Computed values

Q: What does DFT (r2SCAN) give for SrPdGa (P21/c)?
A: The calculated energy gap is 0.00 eV.

Q: What does hybrid DFT (HSE06) give for orthorhombic Cs5AsSe4F2 (Amm2, No. 38)?
A: The calculated energy gap is 2.32 eV.

Task: estimate the hybrid DFT (HSE06) result for tetragonal cesium lithium barium chloride CsLi2BaCl5 (P4/mmm, No. 123).
Answer: calculated energy gap 6.35 eV

Task: estimate the hybrid DFT (HSE06) result for LiCaBi (Pnma).
Answer: calculated energy gap 1.04 eV

Q: What does hybrid DFT (HSE06) give for Zr2TaFe8Al (R3m)?
A: The calculated energy gap is 0.00 eV.

Task: estimate the r²SCAN+rVV10 result for triclinic C8H6CrO4 (P-1, No. 2).
Answer: calculated energy gap 3.12 eV

Task: estimate the hybrid DFT (HSE06) result for PtV2S6 (C2/m).
Answer: calculated energy gap 0.00 eV

Task: estimate the hybrid DFT (HSE06) result for Ag3RuCl2F6 (C2/m).
Answer: calculated energy gap 0.97 eV

Task: estimate the hybrid DFT (HSE06) result for C6H20CuN10 (P-1).
Answer: calculated energy gap 3.58 eV

Task: estimate the DFT (r2SCAN) result for tetragonal scandium aluminum germanide Sc2AlGe2 (P4/mbm, No. 127).
Answer: calculated energy gap 0.00 eV

Q: What does DFT (r2SCAN) give for monoclinic intermetallic Hf4Ir3Pd (Pm, No. 6)?
A: The calculated energy gap is 0.00 eV.

Task: estimate the hybrid DFT (HSE06) result for CuMo3O10·H2O (Pnma).
Answer: calculated energy gap 3.56 eV